Simulation summary

Ir(111), with a quarter layer of O in fcc hollows (2×2), surface Ir atom (bonded to 9 Ir, and to I of the adsorbate; 1.2 Å below the adsorbate-free surface's top heavy atom) beside intact adsorbed HI, coverage 0.98 per nm² by r2SCAN+rVV10 (remark: at best metastable, as a reacted form is lower) → shortest Ir-Ir bond distance 2.73 Å, largest bond length d(Ir–Ir) 2.74 Å, r(Ir_surf–I_ads) 2.68 Å